DFT results

Within LDA, the CSi3 (11-20) surface (#156) (film 10.1 angstroms in thickness) (remark: doubtful: it includes the strain energy of another functional's geometry) is found to have a surface energy γ of 0.78 J/m2.

Within revPBE, the (11-20) surface of ZrSiC2 (P63mc) (4.9 Å film) (remark: doubtful: it includes the strain energy of another functional's geometry) is found to have a surface energy γ of 1.38 J/m2.

A (010) slab of TiSiO4 (titanium orthosilicate) (#65) (film 6.4 angstroms in thickness) was studied in SevenNet-0 (machine-learned potential), where its surface energy γ equals 0.62 J/m2.

the Cd3SSe2 (11-20) surface (#164) (film 5.9 angstroms in thickness) was studied in PBEsol, where its surface energy γ equals 0.71 J/m2.

Within PBE, the Ni3CoB2 (110) surface (#42) (film 7.3 angstroms in thickness) is found to have a surface energy γ of 2.37 J/m2.

the Nb2AsP (010) surface (#7) (film 9.6 angstroms in thickness) was studied in PBE (remark: doubtful: it includes the strain energy of another functional's geometry), where its surface energy γ equals 1.81 J/m2.

Within PBEsol, the (100) surface of CrNi3 (I4/mmm) (3.5 Å film) (remark: not the ground state) is found to have a surface energy γ of 2.85 J/m2.

A (001) slab of FeSb2 (iron diantimonide) (#58) (film 4.7 angstroms in thickness) was studied in PBEsol (remark: doubtful), where its surface energy γ equals 1.12 J/m2.

Within PBE, the LaGeSn (100) surface (#119) (film 8.7 angstroms in thickness) is found to have a surface energy γ of 0.66 J/m2.

the B2 cobalt aluminide (110) surface (#221) (film 10.0 angstroms in thickness) was studied in revPBE (remark: doubtful: it includes the strain energy of another functional's geometry), where its surface energy γ equals 1.98 J/m2.

Within SevenNet-0 (machine-learned potential), the (11-20) surface of HgCd (R-3m) (14.2 Å film) is found to have a surface energy γ of 0.20 J/m2.

the Al12Ta (001) surface (#204) (film 7.7 angstroms in thickness) was studied in PET-OMat-S (machine-learned potential), where its surface energy γ equals 1.09 J/m2.

Within PBEsol, the rocksalt rubidium hydride (110) surface (#225) (film 10.5 angstroms in thickness) is found to have a surface energy γ of 0.28 J/m2.

the wurtzite indium antimonide (10-10) surface (film 11.9 angstroms in thickness) was studied in PBEsol, where its surface energy γ equals 0.38 J/m2.

A (001) slab of MgSiO3 (magnesium metasilicate) (#12) (film 5.6 angstroms in thickness) was studied in PBE+D3(BJ) (remark: doubtful: it includes the strain energy of another functional's geometry), where its surface energy γ equals 1.68 J/m2.

the orthorhombic-II zirconia (001) surface (film 12.9 angstroms in thickness) was studied in r2SCAN (remark: doubtful: it includes the strain energy of another functional's geometry), where its surface energy γ equals 1.26 J/m2. When ZrO2 (monoclinic, P21/c) is measured, the mean surface energy is 2.9 J/m² (surface enthalpy, hydrated surface, averaged over facets, calorimetry on nanoparticles).